Calculated properties

Task: estimate the r²SCAN+rVV10 result for the etch step (*O)3Si(OH) + HCOOH(g) → (*O)2Si(OCHO)(OH) + *OH (HCOOH breaking the Si-O back bond) on amorphous SiO2 surface with a coverage of 4.1 OH/nm² (Si site with initial Si-O bond lengths of 1.59, 1.62, 1.64 and 1.65 Å, cleavage of the 1.62 Å bond, 1.45 nm² surface cell) (remark: one patch of a glass that a learned potential made; one site of one small amorphous model; the surface is metastable, as it has a lower form).
Answer: slab HOMO energy vs. vacuum before the reaction step -8.14 eV, vacuum-aligned LUMO level of the starting slab -1.93 eV and change in surface-normal dipole per cell with products adsorbed vs. the pre-reaction surface (outward positive) -0.01 e Å

Task: estimate the HSE06//r²SCAN+rVV10 result for initially clean Si(100)-p(2×2) with buckled dimers after adsorption of 6.8 Br atoms per nm² (periodic surface cell, 1.18 nm² in area) (remark: r2SCAN+rVV10 missed its lab check on level shifts).
Answer: E_VBM − E_vac of the slab -6.23 eV and absolute conduction band edge energy of the slab (vacuum scale) -4.54 eV